DFT results

Task: estimate the DFT-r2SCAN result for tetragonal Zr2NbGe2 (P4/mbm).
Answer: formation energy -0.83 eV per atom